Calculated properties

formula	symmetry	case	observed	theory	remark	static dielectric constant
cubic diamond (carbon)	-	-1.5% (110) biaxial strain	unstrained C (diamond, Fd-3m): static permittivity = 5.58 (300 K, 0-3 kHz)	DFT (r2SCAN)	-	5.7
rhombohedral copper gold vanadium oxide CuAuV$_{2}$O$_{6}$	R3, rhombohedral	-	-	DFT (PBEsol)	doubtful: it relaxed to a cell whose proportions differ from the given one's by over 8%	39.6
cubic sodium lutetium ruthenium hydride NaLuRuH$_{6}$	F$\bar{4}$3m, cubic	-	-	DFT (r2SCAN)	-	12.4
cubic spinel germanium(IV) nitride	-	P = 2.5 GPa	Ge3N4 (phase not stated): static permittivity = 6.5 (film)	DFT (PBEsol)	-	15.4
cubic Cs$_{3}$TeO$_{4}$F	P$\bar{4}$3m, cubic	-	-	DFT (r2SCAN)	-	7.1
tetragonal barium strontium tin nitride BaSrSn$_{2}$N$_{4}$	I$\bar{4}$, tetragonal	ε_[110] = -1%, uniaxial	-	DFT (r2SCAN)	-	15.9
monoclinic aluminum gallium oxide Al$_{3}$GaO$_{6}$	Pc, monoclinic	ε_[010] = -1%, uniaxial	-	DFT (r2SCAN)	-	12.9
trigonal TiLuSbO$_{6}$	P312, trigonal	constrained to the LuHfSbO$_{6}$ lattice	-	DFT (r2SCAN)	doubtful: two programs disagree under PBEsol	28.6
tetragonal barium lutetium oxide Ba$_{2}$Lu$_{2}$O$_{5}$	P4/mmm, tetragonal	P = 12 GPa	-	DFT (PBEsol)	-	35.9
trigonal radium calcium palladium oxide RaCaPd$_{2}$O$_{6}$	P3m1, trigonal	-	-	DFT (r2SCAN)	-	14.4
orthorhombic scandium gallium aluminum nitride ScGaAl$_{3}$N$_{5}$	Imm2, orthorhombic	-	-	DFT (r2SCAN)	-	9.4
tetragonal magnesium silver gallium selenide Mg$_{2}$AgGaSe$_{4}$	I$\bar{4}$2m, tetragonal	-	-	DFT (PBEsol)	-	9.0
trigonal AlInWO6	P312	-	-	DFT (PBEsol)	-	28.2
orthorhombic Li$_{2}$H$_{4}$O$_{2}$BrI	Pmm2, orthorhombic	ε_[001] = -0.5%, uniaxial	-	DFT (LDA)	-	11.6
rhombohedral CdSiS$_{3}$	R$\bar{3}$, rhombohedral	-	-	DFT (PBEsol)	-	19.0
cubic Al$_{3}$BN$_{4}$	P$\bar{4}$3m, cubic	+1% (110) biaxial strain, out-of-plane dimension fixed	-	DFT (r2SCAN)	-	10.0
Ca2SSe	R-3m	+0.75% biaxial strain in the (0001) plane	-	DFT (PBEsol)	-	12.1
monoclinic InLuO$_{2}$F$_{2}$	Pc, monoclinic	-	-	r2SCAN+D4	-	10.8
trigonal beryllium cadmium zinc selenide Be$_{2}$CdZn$_{3}$Se$_{6}$	P3m1, trigonal	-	-	DFT (r2SCAN)	-	9.0
Mg4SbPN6	Cm	-	-	DFT (PBEsol)	-	9.5
CdAlGaSe2Te2	C2	-	-	DFT (r2SCAN)	-	9.9
tetragonal sodium indium gallium telluride Na$_{2}$InGaTe$_{4}$	I$\bar{4}$, tetragonal	-	-	DFT (PBEsol)	-	9.9
monoclinic TaRb$_{3}$TeSePo$_{2}$	Cm, monoclinic	-	-	DFT (r2SCAN)	-	7.9
Ca3SiF2	Cmcm	-	-	DFT (r2SCAN)	-	22.2